Calculated properties

## SrCdBi (P-6m2)
DFT (r2SCAN) results
crystal density: 6.78 g/cm^3
E_compound − E_competing phases: 202 meV/atom
atomization energy per atom: 2.26 eV atom⁻¹
DOS at the Fermi level: 0.60 per eV per atom

## Cu2O (Pn-3m)
hybrid DFT (HSE06) results
computed E_g (direct): 1.96 eV
crystal density: 6.06 g/cm^3
E_compound − E_competing phases: -14 meV/atom
expt.: band gap 2.17 eV (300 K, direct), density 6 g/cm³ (cubic)